First-principles data

MgAg12Al6 (R-3); r2SCAN; bulk modulus 104 GPa
SrFe2Ga3 (Cmcm); r2SCAN; bulk modulus 77 GPa